Calculated properties

HSEsol predicts that CaV2O6 (calcium metavanadate) (No. 12) has a calculated band-gap energy of 4.66 eV.